DFT results

hexagonal Ti₃Ga (P6₃/mmc, no. 194) (at the lattice parameters of Ti₃Sn) was studied in DFT (r2SCAN), where its density of states N(E) averaged over approximately E_F ± 0.2 eV equals 0.858 states/eV per atom.

Within PET-OMat-S (machine-learned potential), L12 TaRh₃ (Pm3̄m, no. 221) (+2.25% [110]/[001] shear strain) is found to have a strain energy of 4.409 meV atom⁻¹ and a shearing stress of 4.265 GPa.

Within MACE-MPA-0 (machine-learned potential), cubic TaCu₂In (Fm3̄m, no. 225) is found to have a frequency of the lowest Γ-point optical mode (negative values denote imaginary frequencies) of 117.2 cm^-1.

Within hybrid DFT (HSE06), alpha-CdP₂ (-1.2% biaxial strain parallel to (001)) is found to have a calculated VBM–CBM gap of 2.1 eV. In experiments on unstrained CdP2 (phase not stated), the band gap is 1.93 eV (approximate).

rhombohedral V₂Mo₃ (R3̄m, no. 166) was studied in DFT (PBEsol) (remark: without LO-TO splitting), where its highest phonon wavenumber at q = 0 (without LO–TO splitting) equals 274 cm^-1.

Within DD-RSH-CAM, orthorhombic Ga₂AlP₃ (C222, no. 21) is found to have a calculated E_g^dir of 2.362 eV.

V4Nb (R-3m) (at 12 GPa) was studied in DFT (r2SCAN) (remark: without LO-TO splitting), where its highest phonon wavenumber at q = 0 (without LO–TO splitting) equals 257 cm^-1.

rhombohedral ScZn₃GaO₆ (R3m, no. 160) was studied in PBE0, where its calculated VBM–CBM gap equals 4.1 eV.

Within B3LYP, tetragonal SrO (P4₂/mnm, no. 136) (at the lattice parameters of BaO) is found to have a calculated E_g^dir of 3.722 eV. When unstrained SrO (NaCl structure, Fm-3m) is measured, the smallest direct gap is 5.79 eV (2 K, at X).

Within r2SCAN+SOC, Au3Hg2 (I4/mmm) (remark: doubtful) is found to have a density of states N(E) averaged over approximately E_F ± 0.2 eV of 0.318 states/eV per atom.

Within r2SCAN+D3(BJ), monoclinic H₂SO₄ (C2/c, no. 15) (under an applied pressure of 6 GPa) (remark: without LO-TO splitting) is found to have a highest phonon wavenumber at q = 0 (without LO–TO splitting) of 2984 cm^-1.

LaYCdZn (P4mm) was studied in DFT (PBEsol), where its (ρλ)_avg over directions equals 15.36 10⁻¹⁶ Ω m², its basal-plane ρλ equals 18.64 10⁻¹⁶ Ω m², its ρλ along the c-axis equals 11.37 10⁻¹⁶ Ω m², its ν_VRH equals 0.324, its longitudinal sound velocity v_l (polycrystalline) equals 3.599 km/s and its transverse acoustic velocity v_T in polycrystalline form equals 1.838 km/s.